formula	space group	case	method	remark	result
amorphous SiO2 with 4.1 OH per 100 Å² of surface	-	reaction [C2H2N3]* + Hf(NMe2)4 → NMe2* + [C2H2N3]Hf(NMe2)3 (Hf(NMe2)4 = tetrakis(dimethylamido)hafnium) at a full inhibitor layer of 1,2,4-triazole (bound by triazole + OH* → C2H2N3* + H2O; 3.4 per nm²), 1.45 nm² slab cell, gas phase at 10 Pa	transition-state theory on HSE06-D3(BJ)//r2SCAN+rVV10	not checked against measurements; from a constrained structure, not a true saddle; one patch of a glass that a learned potential made; the slab has a lower form; with estimated vibrations	E_a(from adsorbed state, 250 °C) in the Arrhenius rate law 0.94 eV; log10 k_fwd (k_fwd in s⁻¹, adsorbed reactant) at 250 °C 4.0; log k_b (base 10, backward reaction, s⁻¹) at 250 °C -3.6; log10 of the reaction probability at 250 °C -9.0
the gas-phase dissociative ionization e⁻ + ZnEt(SiMe3) → Zn(SiMe3) + C2H5⁺ + 2 e⁻	-	-	B2GP-PLYP-D3(BJ)//ωB97X-D3(BJ)	not checked against measurements	thermochemical reaction threshold ΔE(0 K) 10.71 eV
gaseous CF2=CH⁺	-	cation of: 2,2-difluorovinyl radical	ωB97M-V//ωB97X-D3(BJ)	a ground state's spin is unsure	spin multiplicity of the lowest electronic state 3
complex of Rh(SiH3)(PF3)2 with SiH3Cl resulting from gas-phase silyl group transfer between RhCl(PF3)2 and Si2H6	-	spin singlet	ωB97X-D3(BJ)	-	r(Rh–Cl) of the scissile bond 3.31 Å; bond order (Mayer) of the Rh–Cl bond broken on going from reactants to products 0.09; breaking Si–Si bond length 4.38 Å; Mayer bond order of the Si-Si bond cleaved in the reaction 0.02; Rh–Si distance (bond formed in the reaction) 2.42 Å; Rh-Si MBO (bond formed on reaction) 0.83
gas-phase reaction SiH2(NMe2)2 → SiH(NMe2)2 + H	-	-	PBE0-D3(BJ)	-	d_reactant(Si-H), leaving ligand 1.493 Å; Σ(Wiberg-Mayer bond orders) to the leaving ligand 0.88; relaxed force constant of the cleaved bond, before cleavage 268 N/m; atoms-in-molecules (AIM) charge on the leaving ligand in the reactant -0.69 e; bond snapping energy (electronic, unrelaxed fragments) 385 kJ/mol
Si(100)-(2×1) passivated with one H per dimer atom, in which 6.8 H/nm² have been swapped for Br	-	reaction H(surface) + HBr(g) → Br(surface) + H2(g), lateral cell area of 1.18 nm²	r2SCAN+rVV10	this method missed its lab check on metals	ΔE_r averaged over coverage from 0 to this value -0.86 eV; mean reaction energy between 5.1 nm⁻² and this coverage -0.78 eV
gaseous SbH2(SiH3)⁺	-	doublet, cation of: dihydrido(silyl)antimony	ωB97X-D3(BJ)	-	Hirshfeld charge q(Sb) 0.56 e; partial charge (Hirshfeld) per terminal H on the central Sb 0.04 e; net Hirshfeld charge of the SiH3 fragment 0.36 e; integrated spin density on the Sb atom (Hirshfeld partitioning) 0.82; Hirshfeld spin population on each terminal H atom bonded to the central Sb 0.03; spin population on the SiH3 fragment from Hirshfeld analysis 0.12
Pb2ZrTiO6	R3m	zinc-for-zirconium substitution (ZnZr)	DD-RSH-CAM	-	shortest Zn–O bond length, q = 0 1.99 Å; off-center displacement of Zn (charge state 0) 0.22 Å; shortest Zn–O bond length, q = -2 1.99 Å; off-center displacement of Zn (charge state -2) 0.19 Å
MoO(OH)* → MoO* + OH* on Si-terminated Mo3Si(110)	-	-	r2SCAN+rVV10//rev-vdW-DF2	the same calculation in rev-vdW-DF2 missed its lab check	activation energy from the adsorbed reactant 0.83 eV
aqueous-phase [TiO(H2P2O7)(H2O)3]	-	octahedral, singlet, ligand bound by 2 phosphoryl O, protonated at phosphoryl O ×2; ligand, in any protonation state: pyrophosphate	ωB97M-V/SMD//B3LYP-D4 with 12 explicit outer waters	-	net IAO charge on the outer-sphere waters 0.19 e
I in place of one Si atom in the top plane of the Si-terminated PtSi(011) surface	-	axes b < a < c, I relaxes off the site	BEEF-vdW on rescaled rev-vdW-DF2 geometries	the same calculation in rev-vdW-DF2 missed its lab check on pure metals; metastable, as the impurity lies lower away from the site	ΔE for host + HI(g) → host with I replacing one Si + ½ H2(g) + Si(s) -0.85 eV; segregation energy E_seg with respect to the same type of site at a depth of 5.1 Å (negative if this site is favoured) -4.48 eV
a-InGaO (In:Ga = 3:1)	-	Ga atom (bonded to 4 O at 1.81 to 1.90 Å) (the higher in coupling of 2 such), quenched sample no. 2, free of defects	LAK on r2SCAN geometries	such values missed their lab check; a learned potential made the glass	⁷¹Ga quadrupole coupling constant (C_Q) 15.9 MHz
a-InGaO (In:Ga = 1:1)	-	O atom (bonded to 2 In and 1 Ga; 2.91 Å from the defect) at an O vacancy holding one H (charge +1; as H on metal; the missing O was bonded to 3 In and 1 Ga; nearest metals Ga at 1.9 Å, In at 2.2 Å, In at 2.5 Å, In at 2.8 Å and In at 3.2 Å)	DFT (r2SCAN)	such values missed their lab check; a learned potential made the glass	¹⁷O quadrupolar coupling constant C_Q 5.38 MHz; electric-field-gradient (EFG) asymmetry η 0.19
V_O defect in the interface region of a-Al2O3 on a-InGaZn4O7	-	layer: amorphous InGaZn4O7, distance from interface 1: 1.0 Å, bonded atoms: 1 Al + 2 Ga + 1 Zn	hybrid DFT (HSE06)	one site in one model; shallow levels aren't counted; a lower structure may be missing	charge state stable throughout the band gap of amorphous InGaZn4O7 2 e
Al	Fm-3m	S on Al's site at the intrinsic stacking fault on (111)	r2SCAN (VASP)	this method missed its lab check; a lower structure may be missing	Δγ per 1% of sites (dilute random solution estimate) -23.7 mJ/m²
adsorbate-free Cu (111) facet	-	surface Cu atom (bonded to 9 Cu, and to Si of the adsorbate; level with the adsorbate-free surface's top heavy atom; one of 2 alike) beside reacted Si2Cl6 (split into Cl5Si2 (on Cu) and Cl (on Cu)), surface coverage 1.14 nm⁻²	PBEsol ΔSCF on r2SCAN+rVV10 geometries	its lab check passed, but had no case like this; other products may be lower	Cu 2p3/2 core-level binding energy relative to E_F (calibrated against one experimental peak) 932.93 eV; ΔBE(Cu 2p3/2) vs. the substrate peak 0.12 eV
gas-phase dissociative electron attachment e⁻ + TaCl(OMe) → Ta(OMe) + Cl⁻	-	-	ωB97M-V//ωB97X-D3(BJ)	not checked against measurements; a ground state's spin is unsure; spin-contaminated	thermochemical reaction threshold ΔE(0 K) 1.83 eV
PtAl2	Fm-3m	missing platinum atom (VPt)	DFT (PBEsol)	the same calculation in r2SCAN missed its lab check on diffusion in compounds; a lower path may exist	migration energy ΔE_m 2.71 eV; Q (formation plus migration), stoichiometric crystal at 300 °C 4.30 eV
BaMo3Se3	P63/m	geometry optimized at the r²SCAN level	r2SCAN with spin–orbit coupling	-	Sharvin conductance per unit area through the (0001) plane 0.346 ×10¹⁵ S/m²; Sharvin conductance per unit area through the (10-10) plane 0.0554 ×10¹⁵ S/m²; Sharvin conductance per unit area through the (11-20) plane 0.0550 ×10¹⁵ S/m²; Sharvin conductance per unit area through the (10-11) plane 0.311 ×10¹⁵ S/m²
amorphous In-Ga-Zn-O (In:Ga:Zn = 2:1:3)	-	O atom (bonded to 1 Ga and 2 Zn; 2.32 Å from the defect) at interstitial H (charge -1; as H on metal; nearest metals In at 1.7 Å, Ga at 2.6 Å, Zn at 2.7 Å, Ga at 2.8 Å and Zn at 3.1 Å)	HSE06 on r2SCAN geometries	such values missed their lab check; a learned potential made the glass; usually not the lowest form at this charge; includes a lasting rearrangement of the glass	¹⁷O quadrupolar coupling constant C_Q 5.57 MHz
Ti-O bond breaking by HCl(aq) in TiO2 modeled as a Ti(OH)3-OTi(OH)3 cluster	-	pathway with the new ligand coordinating to the metal first, 3 additional explicit waters, preformed etchant complex at 1 mol/L	ωB97M-V/SMD//B3LYP-D4	this method missed its lab check; the metal has fewer neighbors than in many solids, so may react far more easily than its film; the metal may hold too few waters; ωB97M-V's barriers on metals are below measured ones; forms with a further bridge, which can be much lower, were left out	Gibbs free energy barrier at 25 °C (largest rise from the reactants or any preceding minimum) 51.7 kJ/mol; log10 of the Eyring rate constant per bond (s⁻¹) at 25 °C and 1 M preassociated etchant 3.7
gas-phase reaction NiCl2 + SiH4 → NiHCl + SiH3Cl	-	-	ωB97M-V//PBE0-D3(BJ)	not checked against measurements; the program warned about an electronic state	reaction enthalpy at 298 K 59.2 kJ/mol; Gibbs free energy change of the reaction at 298 K and 1 bar 50 kJ/mol; Gibbs free energy change of the reaction at 500 K and 1 bar 43 kJ/mol; Gibbs free energy change of the reaction at 700 K and 1 bar 35 kJ/mol
gas-phase dissociative ionization e⁻ + MeCH=NH → CH3CNH⁺ + H + 2 e⁻	-	parent molecule: ethanimine	PBE0-D3(BJ)//ωB97X-D3(BJ)	-	thermochemical reaction threshold ΔE(0 K) 10.21 eV
zinc-blende AlP	F-43m	C on Al's site, charge +1, no free-carrier scattering, 1e20 defects/cm³	r2SCAN + T-matrix and Boltzmann transport	this method missed its lab check on dopants that give free carriers	mean phonon-defect scattering rate at 1 THz (mass perturbation only) 0.010 ns⁻¹; mean phonon-defect scattering rate at 1.5 THz (mass perturbation only) 0.054 ns⁻¹; mean phonon-defect scattering rate at 2 THz (mass perturbation only) 0.19 ns⁻¹; mean phonon-defect scattering rate at 3 THz (mass perturbation only) 1.3 ns⁻¹; mean phonon-defect scattering rate at 4 THz (mass perturbation only) 6.7 ns⁻¹; mean phonon-defect scattering rate at 6 THz (mass perturbation only) 28 ns⁻¹